Calculated properties

We ran DFT-r2SCAN on Ag substituting for Si at the (112)[1-10] symmetric tilt grain boundary in C11b MoSi2 (substituting for Si on the boundary plane, one solute atom per 0.82 nm²) (remark: not checked against measurements; the solute relaxes over 1 Å off that site) and found that its segregation energy from a substitutional site in bulk MoSi2 (negative if bound) is -0.91 eV.